{"compound": "ordered MnAl1.5In0.5", "space_group": "Fmmm, no. 69", "method": "DFT-PBEsol", "formation energy referenced to the P4/mmm phases of MnAl2 and MnIn2 [meV/atom]": 41.26, "Poisson's ratio (Hill)": 0.220, "polycrystalline longitudinal elastic wave velocity vl [km s⁻¹]": 6.267, "polycrystalline transverse sound velocity [km s⁻¹]": 3.754, "Debye temperature from elastic constants [K]": 484.2}
{"compound": "MnAlIn", "space_group": "Imma", "method": "AM05", "remark": "not the ground state; doubtful: it includes the strain energy of another functional's geometry", "formation energy referenced to the P4/mmm phases of MnAl2 and MnIn2 [meV/atom]": 76.79}